Formula & Space group & Case & Theory & Remark & Result \\
\hline
TiGeO$_{4}$ & P2$_{1}$2$_{1}$2 & neutral $\mathrm{V_{O}}$ center (next to 1 Ge and 2 Ti), pure-element reservoirs, 24-atom supercell & DFT-HSE06 & - & defect formation energy 5.26 eV \\
MgCd4HgS6 & Cm & neutral S vacancy (site 4 of 6), 36-atom cell & DFT-HSE06 & - & mean outward shift of the defect site's first shell of neighbours -0.218 Å; largest shift of a host atom 1.236 Å \\
Bi$_{2}$InCu$_{2}$Se$_{2}$O$_{4}$ & I4/mmm & $\mathrm{Fe_{Bi}}$ center, 1 of 8 replaced & rVV10 & - & substitution energy 0.63 eV \\
Ti2Nb & - & (001) film, about 13 Å thick, with Zr for the outermost Ti & PBEsol+SOC & - & density of states within about 0.2 eV of the Fermi level 1.546 states/eV per atom \\
scheelite-type VScO$_{4}$ & - & neutral $\mathrm{Vac_{O}}$ center, 24-atom simulation cell & DFT-r2SCAN & - & net spin moment of the cell 2 μB; largest spin moment on one atom 0.808 μB \\
ZnCu$_{2}$RuY$_{4}$ & R$\bar{3}$m & (11$\bar{2}$0) surface, 12.2 Å slab & DFT-r2SCAN & - & computed band gap 0.00 eV \\
Cd$_{4}$SSe$_{2}$Te & Amm2 & $\mathrm{P_{S}}$ center, 1 of 4 replaced & DFT (LDA) & - & computed widest gap near the Fermi level 0.232 eV; computed gap between filled and empty levels 0.000 eV \\
ZnHgSe$_{2}$ & Pna2$_{1}$ & - & DFT-HSE06 & - & energy of formation -0.58 eV/atom \\
AuLaO$_{3}$ & P2$_{1}$/m & (100) surface, 3.8 Å slab & HSEsol & - & ionization energy 5.12 eV \\
Sn$_{3}$Se$_{4}$ & C2/m & - & vdW-DF2 & - & density of states within about 0.2 eV of the Fermi level 0.413 states/eV per atom \\
Ni$_{3}$Ti$_{3}$Ge$_{2}$Si & P$\bar{6}$2m & neutral $\mathrm{V_{Ge}}$ center, pure-element reservoirs, 27-atom supercell & DFT-PBEsol & - & defect formation energy 3.53 eV \\
In3Ga5Se4S4 & P1 & Sb substituting for S (site 2 of 4), 1 in 8 & rVV10 & - & lattice constant a 3.912 Å; lattice constant b 6.782 Å; lattice constant c 16.33 Å; mean distance from the doped site to its 3 nearest neighbours 2.678 Å; change in volume per atom 1.590 % \\
ZrSc$_{3}$ & P$\bar{6}$m2 & (11$\bar{2}$0) surface, 6.5 Å slab & HISS & - & work function 3.23 eV \\
Ni$_{7}$Fe$_{2}$ & P$\bar{3}$1m & - & DFT-HSE06 & doubtful: the cells may be in different spin or electronic states, so their differences needn't come from the stated change & density of states within about 0.2 eV of the Fermi level 0.211 states/eV per atom; spin polarisation near the Fermi level 4.39 % \\
Ag6Zn6Sn & C2/m & Cd substituting for Ag (site 3 of 3), 1 in 12 & DFT-HSE06 & - & density of states within about 0.4 eV of the Fermi level 0.217 states/eV per atom \\
Pt$_{4}$CoFe$_{5}$ & Pmmm & - & DFT-HSE06 & doubtful: it includes the strain energy of another functional's geometry & energy of formation -0.42 eV/atom \\
Hf$_{2}$SSe$_{3}$ & P2$_{1}$/m & 2D sheet, 1 monolayer & rVV10 & - & hole mass (harmonic mean over directions) 0.194 m_e \\
Rh2B & Pnnm & - & PET-MAD-S 1.6 (machine-learned potential) & doubtful: it relaxed to a cell whose proportions differ from the given one's by over 8% & bulk modulus 244 GPa \\
Au$_{2}$Y$_{2}$Sr$_{2}$SeS$_{5}$ & Pm & - & PET-OMAD-S (machine-learned potential) & - & energy of formation -1.58 eV/atom \\
AgNiMg$_{2}$ & Fm$\bar{3}$m & - & DFT-r2SCAN & - & lattice constant a 6.330 Å \\
ZnAgRbSe$_{2}$ & C2/m & - & DFT-r2SCAN & - & lattice constant a 6.034 Å; lattice constant b 13.98 Å; lattice constant c 6.640 Å \\
Al$_{3}$InBAs$_{5}$ & R3m & (11$\bar{2}$0) surface, 7.9 Å slab & HISS & - & ionization energy 5.78 eV \\
Ni$_{3}$Nb$_{2}$Si & R$\bar{3}$m & neutral $\mathrm{Si_{Ni}}$ center, pure-element reservoirs, 24-atom supercell & DFT-r2SCAN & - & defect formation energy -1.34 eV \\
SnGe$_{3}$S$_{2}$Se$_{2}$ & R3m & (11$\bar{2}$0) surface, 5.9 Å slab & DFT-r2SCAN & - & ionization energy 4.70 eV \\
LaPd2Au & Pmma & - & DFT-r2SCAN & - & density of states within about 0.4 eV of the Fermi level 0.357 states/eV per atom \\
RhRuHf$_{2}$ & Fm$\bar{3}$m & (110) surface, 6.8 Å slab & DFT-HSE06 & doubtful: it includes the strain energy of another functional's geometry & surface energy 1.93 J/m2 \\
SnSi$_{3}$CGe$_{3}$ & Pmm2 & - & DFT-PBEsol & - & density of states within about 0.4 eV of the Fermi level 0.199 states/eV per atom \\
Cu2CoSnS4 & I-42m & - & vdW-DF-cx & - & largest spin moment on one atom 2.030 μB \\
PbCuF$_{6}$ & P$\bar{1}$ & $\mathrm{Ga_{Cu}}$ center, 1 of 4 replaced & PBEsol+U & - & computed gap between filled and empty levels 0.000 eV \\
PtCa$_{2}$O$_{4}$ & Pbam & $\mathrm{N_{O}}$ center (next to 2 Pt), 1 of 16 replaced & DFT-PBEsol & - & substitution energy 3.18 eV \\
awaruite (FeNi$_{3}$) & - & $\mathrm{In_{Ni}}$ center, 16.7% In doping & AM05 & - & density of states within about 0.4 eV of the Fermi level 1.111 states/eV per atom; spin polarisation near the Fermi level -66.53 %; net spin moment of the cell 8.272 μB; largest spin moment on one atom 2.745 μB \\
Si$_{4}$C$_{3}$Ge & Pmn2$_{1}$ & - & DFT (LDA) & - & density of states within about 0.4 eV of the Fermi level 0.126 states/eV per atom \\